DFT results

With r2SCAN+rVV10, we obtain for the (1 0 0) facet of half-Heusler BiCePd an E_surf of 1.07 J m-2.

With the study of doping limits (r2SCAN, against HSE06's band edges), we obtain for Ca2CeO4 (space group Pbam) an n-type dopability limit below the conduction-band minimum (CBM) of 0.61 eV.

With r2SCAN+rVV10, we obtain for Ba5YO6 (space group C2/m) a density of 6.25 g/cm3, a decomposition energy ΔEd (compound minus competing phases) of 20 meV atom⁻¹, an E_coh per atom of 5.65 eV atom⁻¹ and a DOS at EF of 0.16 per eV per atom.

Calculations on the (110) surface of Li2ZnF4 (space group P4122) with r2SCAN yield an E_surf of 0.55 J m-2.

With r2SCAN, we obtain for Na3La2(BO3)3 (space group Amm2) a magnetization M of 0.00 Bohr magnetons per atom.

Calculations on rhombohedral potassium terbium sulfide (KTbS2) (space group R-3m, rhombohedral) with HSE06 (remark: 4f levels left out) yield a calculated band gap Eg of 3.19 eV.

Calculations on CdSn2As2 (space group R-3m) with r2SCAN+rVV10 yield a shear modulus of elasticity of 27 GPa and a Young's modulus of 69 GPa.

With G0W0@r2SCAN, before the exciton, we obtain for berlinite (AlO4P) a calculated G₀W₀ quasiparticle gap (excitonic effects neglected) of 9.77 eV.

With r2SCAN, we obtain for the (0 1 1) facet of orthorhombic intermetallic ZrMoMn (space group Imma, orthorhombic) an electron work function of 3.21 eV.

Calculations on a neutral Zr vacancy in tetragonal GeSbZr (space group P4/nmm, tetragonal) (Zr-rich) with PBEsol yield an E_f of 4.10 eV.

Calculations on tetragonal potassium magnesium phosphide (KMgP) (space group P4/nmm, tetragonal) with r2SCAN+rVV10 yield a density of 2.12 g/cm3, a decomposition energy ΔEd (compound minus competing phases) of -172 meV atom⁻¹ and an E_coh per atom of 2.91 eV atom⁻¹.

With r2SCAN, we obtain for the (123) surface of La3Pt4Zn7 (space group Immm) an electron work function of 3.42 eV.